r2SCAN+rVV10 predicts that adsorbed ZrCl$_4$ on bare amorphous Al$_2$O$_3$ (coverage 0.90 per nm², reacted: split into ZrCl3 (on Al and O) and Cl (on Al), 1 Zr-Cl bond opened) (remark: not checked against measurements; one small patch, and a learned potential made the glass; other products may be lower) has a reactive adsorption energy from the gas (negative if exothermic) of -3.21 eV.

r2SCAN+rVV10 predicts that NH$_2$ on Ge(110) terminated by one H atom per surface Ge atom (coverage 0.74 per nm², reacted: NH3 (with H from the surface, unbound)) (remark: not checked against measurements; other products may be lower) has a reactive adsorption energy from the gas (negative if exothermic) of -1.82 eV.

HSE06-D3//r2SCAN+rVV10 predicts that XeF$_2$ on the clean bixbyite In$_2$O$_3$(111) surface (coverage 0.56 per nm², reacted: split into XeF (on O) and F (on In), 1 Xe-F bond opened) (remark: not checked against measurements; other products may be lower) has a reactive adsorption energy from the gas (negative if exothermic) of -2.03 eV.

rev-vdW-DF2//r2SCAN+rVV10 gives Cl$_2$ on bare, buckled-dimer Si$_{0.5}$Ge$_{0.5}$(100) with p(2×2) periodicity (coverage 0.82 per nm², reacted: split into 2 × Cl (on Si), 1 Cl-Cl bond opened) (remark: the same calculation in r2SCAN+rVV10 missed its lab check; one random arrangement of the alloy) a reactive adsorption energy from the gas (negative if exothermic) of -4.71 eV.

rev-vdW-DF2 predicts that adsorbed Cl$_2$ on bare Cu(100) (coverage 0.99 per nm², reacted: split into 2 × Cl (on Cu), 1 Cl-Cl bond opened) (remark: the same calculation in r2SCAN+rVV10 missed its lab check) has a reactive adsorption energy from the gas (negative if exothermic) of -4.31 eV.

vdW-DF2 gives SiMe3Cl adsorbed on bare tetragonal W2N(001), of the β-Mo2N type (coverage 0.68 per nm², reacted: split into SiCH3 (on W), 2 × CH3 (on W) and Cl (on W), 2 Si-C and 1 Si-Cl bonds opened) (remark: the same calculation in r2SCAN+rVV10 missed its lab check; the surface is metastable, as it has a lower form; other products may be lower) a reactive adsorption energy from the gas (negative if exothermic) of -2.28 eV.

r2SCAN+rVV10 predicts that SiMe3Cl adsorbed on bare Si(111), with adatoms and rest atoms (2×2) (coverage 0.65 per nm², reacted: split into SiC3H9 (on Si) and Cl (on Si), 1 Si-Cl bond opened) (remark: this method missed its lab check; other products may be lower) has a reactive adsorption energy from the gas (negative if exothermic) of -2.02 eV.

rev-vdW-DF2 gives N$_2$O on θ = 0.5 ML O (threefold hollows, 2×1) on W(110) (coverage 0.88 per nm², reacted: split into N2 (on W) and O (on W), 1 N-O bond opened) (remark: not checked against measurements; other products may be lower) a reactive adsorption energy from the gas (negative if exothermic) of -4.50 eV.

RPBE-D3//r2SCAN+rVV10 gives atomic N adsorbed on GaN(10-10), with one F on each top Ga and one H on each top N (coverage 1.01 per nm², reacted: NH (with H from the surface, on Ga and N)) (remark: not checked against measurements; other products may be lower) a reactive adsorption energy from the gas (negative if exothermic) of -1.98 eV.

r2SCAN+rVV10 gives SiHCl$_3$ on the clean Ti-terminated TiN(111) surface (coverage 1.08 per nm², reacted: split into SiH (on Ti) and 3 × Cl (on Ti), 3 Si-Cl bonds opened) (remark: this method missed its lab check; the slab's magnetism is unchecked; the slab's magnetism is probably much exaggerated; other products may be lower) a reactive adsorption energy from the gas (negative if exothermic) of -8.02 eV.

rev-vdW-DF2 predicts that InMe3 adsorbed on bare RuO2(110) (coverage 0.85 per nm², reacted: split into InC2H6 (on O) and CH3 (on O), 1 In-C bond opened) (remark: the same calculation in r2SCAN+rVV10 missed its lab check; other products may be lower) has a reactive adsorption energy from the gas (negative if exothermic) of -2.95 eV.

r2SCAN+rVV10 gives NH$_2$ on the P-dimer-terminated InP(100)-(2×2) surface with one H on each dimer (coverage 0.72 per nm², reacted: NH3 (with H from the surface, unbound)) (remark: not checked against measurements; other products may be lower) a reactive adsorption energy from the gas (negative if exothermic) of -2.03 eV.

HSE06-D3//r2SCAN+rVV10 predicts that F$_2$ adsorbed on bare rutile-phase TiO$_2$(110) (coverage 0.87 per nm², reacted: split into 2 × F (on Ti), 1 F-F bond opened) (remark: not checked against measurements; depends on the slab's thickness; other products may be lower) has a reactive adsorption energy from the gas (negative if exothermic) of -1.35 eV.

ωB97M-V//r2SCAN+rVV10 gives acetic acid adsorbed on bare 4H-SiC(11-20) (coverage 0.93 per nm², reacted: split into C2H3O2 (on C and Si) and H (on C), 1 O-H bond opened) (remark: the same calculation in r2SCAN+rVV10 missed its lab check; other products may be lower) a reactive adsorption energy from the gas (negative if exothermic) of -5.45 eV.

ωB97M-V//r2SCAN+rVV10 predicts that the TMIn precursor adsorbed on a bare (110)-oriented InAs substrate (coverage 0.64 per nm², reacted: split into InC2H6 (on As) and CH3 (on In), 1 In-C bond opened) (remark: the same calculation in r2SCAN+rVV10 missed its lab check; other products may be lower) has a reactive adsorption energy from the gas (negative if exothermic) of -1.59 eV.

r2SCAN+rVV10 gives Si$_2$H$_6$ adsorbed on hydroxylated wurtzite ZnO(0001) with 5.6 bridging OH per nm² (coverage 0.92 per nm², reacted: split into 2 × SiH3 (on O), 1 Si-Si bond opened) (remark: not checked against measurements; electrons probably enter the slab's conduction band, so it's sensitive to the cell and method; the slab has an unscreened polarization field; other products may be lower) a reactive adsorption energy from the gas (negative if exothermic) of -1.74 eV.

RPBE-D3//r2SCAN+rVV10 predicts that N(SiH3)3 (TSA) adsorbed on clean AlN(10$\bar{1}$0) (coverage 1.08 per nm², reacted: split into Si3NH7 (on N) and 2 × H (on Al), 2 Si-H bonds opened) (remark: not checked against measurements; other products may be lower) has a reactive adsorption energy from the gas (negative if exothermic) of -4.87 eV.

ωB97M-V//r2SCAN+rVV10 gives ClF$_3$ on fluorinated cubic bixbyite Y$_2$O$_3$(111) with F_br at 3.1 nm⁻² (coverage 0.52 per nm², reacted: split into F2Cl (on Y) and F (on Y), 1 Cl-F bond opened) (remark: not checked against measurements; other products may be lower) a reactive adsorption energy from the gas (negative if exothermic) of -4.56 eV.

HSE06-D3//r2SCAN+rVV10 gives MoF$_6$ adsorbed on the hydroxylated monoclinic HfO$_2$ (001) surface (7.6 bridging OH/nm²) (coverage 0.95 per nm², reacted: split into MoOF5 (with O from the surface, on Hf) and F (on Hf), 1 Mo-F bond opened) (remark: not checked against measurements; other products may be lower) a reactive adsorption energy from the gas (negative if exothermic) of -3.19 eV.

r2SCAN+rVV10 gives InMe3 adsorbed on Pt(111), with a quarter layer of O in fcc hollows (2×2) (coverage 0.94 per nm², reacted: split into InCH3 (on O and Pt), CH3 (on Pt) and CH3 (on O), 2 In-C bonds opened) (remark: not checked against measurements; other products may be lower) a reactive adsorption energy from the gas (negative if exothermic) of -4.26 eV.

ωB97M-V//r2SCAN+rVV10 gives SiMe3(NMe2) adsorbed on amorphous Ta2O5 with 4.7 OH per nm² (coverage 0.79 per nm², reacted: SiC5H16N (with H from the surface, unbound)) (remark: not checked against measurements; one small patch, and a learned potential made the glass; the surface is metastable, as it has a lower form; other products may be lower) a reactive adsorption energy from the gas (negative if exothermic) of -1.43 eV.

rev-vdW-DF2//r2SCAN+rVV10 predicts that SiMe3Cl adsorbed on bare rutile GeO2(110) (coverage 0.93 per nm², reacted: split into SiC3H9 (on O) and Cl (on Ge), 1 Si-Cl bond opened) (remark: not checked against measurements; depends on the slab's thickness; other products may be lower) has a reactive adsorption energy from the gas (negative if exothermic) of -1.64 eV.

r2SCAN+rVV10 gives NH$_2$ on the clean W-terminated WC(0001) surface (coverage 1.14 per nm², reacted: split into NH (on W) and H (on W), 1 N-H bond opened) (remark: this method missed its lab check; other products may be lower) a reactive adsorption energy from the gas (negative if exothermic) of -5.60 eV.

r2SCAN+rVV10 gives SiMe3(NHSiMe3) adsorbed on bare Ti(0001) (coverage 0.84 per nm², reacted: split into Si2C6H12N (on Ti) and 7 × H (on Ti), 6 C-H and 1 N-H bonds opened) (remark: this method missed its lab check; the slab's magnetism is unchecked; the slab's magnetism is probably much exaggerated; other products may be lower) a reactive adsorption energy from the gas (negative if exothermic) of -7.98 eV.

rev-vdW-DF2//r2SCAN+rVV10 gives EtSH adsorbed on bare tetragonal SrTiO3(001), SrO-ended (coverage 0.83 per nm², reacted: split into C2H5S (on Sr) and H (on O), 1 S-H bond opened) (remark: not checked against measurements; the real surface's reconstruction is left out; other products may be lower) a reactive adsorption energy from the gas (negative if exothermic) of -1.65 eV.

rev-vdW-DF2//r2SCAN+rVV10 predicts that SiHCl$_3$ precursor or reactant on an unpassivated β-Si$_3$N$_4$(0001) surface (coverage 0.67 per nm², reacted: split into SiHCl2 (on N and Si) and Cl (on Si), 1 Si-Cl bond opened) (remark: not checked against measurements; the surface is metastable, as it has a lower form; other products may be lower) has a reactive adsorption energy from the gas (negative if exothermic) of -3.63 eV.

r2SCAN+rVV10 predicts that adsorbed CF on a bare monoclinic ZrO$_2$ ($\bar{1}$11) surface (coverage 0.75 per nm², reacted: split into C (on O and Zr) and F (on Zr), 1 C-F bond opened) (remark: not checked against measurements; other products may be lower) has a reactive adsorption energy from the gas (negative if exothermic) of -4.04 eV.

vdW-DF2 predicts that GeH4 adsorbed on bare Pd(111) (coverage 0.95 per nm², reacted: split into GeH (on Pd) and 3 × H (on Pd), 3 Ge-H bonds opened) (remark: the same calculation in r2SCAN+rVV10 missed its lab check) has a reactive adsorption energy from the gas (negative if exothermic) of -2.26 eV.